formula & space group & functional & calculated band gap [eV] \\
\hline
Mg3FeO4 & I4/mmm & r²SCAN+U & 2.92 \\
Al4 As5 In1 & P2$_{1}$ & HSE06 & 2.24 \\